wurtzite AlN (P63mc), C replacing N neighboring Ge replacing Al, charge +1, spin 1/2, about Cs symmetry, nucleus: Al with 3 N at 1.86 to 1.88 Å and 1 C at 2.10 Å, 2.1 Å from the atom with the most spin / r2SCAN on HSE06 geometries (remark: the isotropic part lacks core polarization) / ²⁷Al Fermi contact coupling A_iso 14.2 MHz / axial part b of the aluminum-27 hyperfine interaction (A∥ = A_iso + 2b) 14.6 MHz
α-Al2O3 (R-3c), Os replacing Al, charge -2, spin 1/2, about C1 symmetry, nucleus: Al with 6 O at 1.74 to 2.05 Å, 3.53 Å from the atom with the most spin / r2SCAN on HSE06 geometries (remark: this charge is never the stable one; the isotropic part lacks core polarization) / ²⁷Al Fermi contact coupling A_iso 9.08 MHz / axial part b of the aluminum-27 hyperfine interaction (A∥ = A_iso + 2b) 0.83 MHz